DFT results

r²SCAN+rVV10 gives one NH3 molecule in Si27C18O45H54 supercell representing low-k OSG (SiCOH) with 2 terminal methyls per 3 Si (energetically preferred site in one glass model, centered 3.16 Å from the nearest atom of the unperturbed network, closest approach H–O at 2.34 Å, guest at rest) (remark: the glass is a bond-switching model) a harmonic wavenumber ν̃ of the 7th highest guest mode in a rigid glass matrix of 280 cm^-1, a harmonic wavenumber ν̃ of the 8th highest guest mode in a rigid glass matrix of 250 cm^-1, a harmonic wavenumber ν̃ of the 9th highest guest mode in a rigid glass matrix of 130 cm^-1, a harmonic wavenumber ν̃ of the 10th highest guest mode in a rigid glass matrix of 110 cm^-1, a harmonic wavenumber ν̃ of the 11th highest guest mode in a rigid glass matrix of 90 cm^-1 and a harmonic wavenumber ν̃ of the 12th highest guest mode in a rigid glass matrix of 70 cm^-1.